Simulation summary

* 180° ferroelectric domain wall parallel to (010) in the polar orthorhombic (Pca2_1) phase of HfO2, with the tetragonal pattern reversed and the polar layers in register, which is locally Pbca, strained across the polar axis by 0% along a and -1.5% along b: HSE06 on r2SCAN+rVV10 geometries (remark: not checked against measurements) EDW -38.1 mJ/m²